Within DD-r²SCANH with spin-orbit coupling, AgCdAlTe3 (Cm) is found to have a lowest direct band-to-band transition energy minus band gap in DD-r2SCANH of 0.00 eV.
BaMg2O3 (P-3m1) was studied in DD-r²SCANH with spin-orbit coupling, where its lowest direct band-to-band transition energy minus band gap in DD-r2SCANH equals 0.37 eV.
Cd2Ge2As3P (C2) was studied in DD-r²SCANH with spin-orbit coupling, where its lowest direct band-to-band transition energy minus band gap in DD-r2SCANH equals 0.00 eV.
SrZn2O3 (Immm) was studied in DD-r²SCANH with spin-orbit coupling, where its lowest direct band-to-band transition energy minus band gap in DD-r2SCANH equals 0.67 eV.
Ba3MgTaNbO9 (P3m1) was studied in DD-r²SCANH with spin-orbit coupling, where its lowest direct band-to-band transition energy minus band gap in DD-r2SCANH equals 0.16 eV.
Within DD-r²SCANH, LiSi2N3 (Cmc21) is found to have a lowest direct band-to-band transition energy minus band gap in DD-r2SCANH of 0.51 eV.
beta-Ga2O3 (C2/m) was studied in DD-r²SCANH with spin-orbit coupling, where its lowest direct band-to-band transition energy minus band gap in DD-r2SCANH equals 0.00 eV.
CdGeN2 (Pna21) was studied in DD-r²SCANH with spin-orbit coupling, where its lowest direct band-to-band transition energy minus band gap in DD-r2SCANH equals 0.00 eV.